First-principles data

Calculations on the band of the torsion of OH bonded to Si (one mode per cell) at the reacting site before the step O-HfBr3* + H → O-HfBr2* + HBr (earlier: HfBr4 binds at O-H and loses Br as HBr) on alpha-cristobalite SiO$_{2}$ (101) surface carrying 4.9 × 10¹⁴ single silanols/cm² (cell area 1.6 nm²) with GGA-PBEsol (remark: not checked against measurements; rough, from few k-points) yield an infrared intensity (per cell, summed over both in-plane directions) of 98 km/mol.